Simulation summary

At the r²SCAN+rVV10 level, the band of the O-C stretch of CH3 bonded to O (mixed with the bend of CH bonded to two C and Hf; 2 modes per cell) at the reacting site after the step O-H* + Hf(MeCp)2Me(OMe) → O-Hf(MeCp)2(OMe)* + CH4 on OH-terminated α-cristobalite SiO$_{2}$(101) with 4.9 single Si-OH groups per nm² (computational cell 1.6 nm² in area) (remark: such values missed their lab check in r2SCAN+rVV10; the product may have lower forms) shows a mean harmonic wavenumber weighted by IR intensity of 1067 cm-1.